Simulation summary

According to r²SCAN, a lead substitutional on tin (site 1 of 4) in orthorhombic Ba2Ga3Sn5 in C222 (1 in 15) has a density of states within about 0.4 eV of the Fermi level of 0.385 states/eV per atom. According to DFT-LDA, a neutral tantalum vacancy in cubic ScTaAl4 in F-43m (24-atom cell) (remark: doubtful) has a density of states within about 0.4 eV of the Fermi level of 0.310 states/eV per atom. According to mBEEF, tetragonal Mg6LaSc in P4/mmm has a density of states within about 0.4 eV of the Fermi level of 0.512 states/eV per atom. At the vdW-DF3-opt1 level, a neutral V-on-Nb antisite in TiNbV4 in F-43m (24-atom cell) shows a density of states within about 0.4 eV of the Fermi level of 1.676 states/eV per atom.